{"formula": "sodium mercury indium telluride (Na3Hg2In3Te8)", "sg": "P-4, no. 81", "case": "under 1.5 GPa", "xc": "evGW0@r2SCAN", "calculated Eg [eV]": 1.60}
{"formula": "Cd2OS", "sg": "P3m1, no. 156", "case": "under 2 GPa", "xc": "optPBE-vdW", "calculated Eg [eV]": 0.00}
{"formula": "KSeS7", "sg": "Cm", "xc": "HSE12", "calculated Eg [eV]": 0.00}
{"formula": "In2ZnCu2Se2S3", "sg": "Cm, no. 8", "xc": "r2SCAN", "calculated Eg [eV]": 0.24}
{"formula": "L12 Pd3Pt", "sg": "Pm-3m, no. 221", "xc": "HSE12s", "calculated Eg [eV]": 0.00}
{"formula": "Mg-Ta-Au compound MgTaAu2", "sg": "P4/mmm, no. 123", "case": "in the unit cell of MgTaIr2", "xc": "HSE03", "calculated Eg [eV]": 0.00}
{"formula": "ordered Mg0.25Cd0.75S", "sg": "I-42m, no. 121", "xc": "OFR2", "calculated Eg [eV]": 1.76}
{"formula": "SrVNO2", "sg": "P4mm", "case": "on the lattice of SrNbNO2", "xc": "HSE06", "calculated Eg [eV]": 2.45}
{"formula": "Sn3NO4F3", "sg": "R3, no. 146", "xc": "vdW-DF3-opt2", "calculated Eg [eV]": 1.73}
{"formula": "Na2Sr2AsPO8", "sg": "Amm2, no. 38", "xc": "DD-RSH-CAM+SOC", "calculated Eg [eV]": 8.20}
{"formula": "ZnTa2O6", "sg": "Imm2", "measured": "ZnTa2O6 (Pbcn): band gap = 4.36 eV", "xc": "HSE06", "calculated Eg [eV]": 4.48}
{"formula": "AgPN2", "sg": "I-42d, no. 122", "xc": "HSE06", "calculated Eg [eV]": 3.40}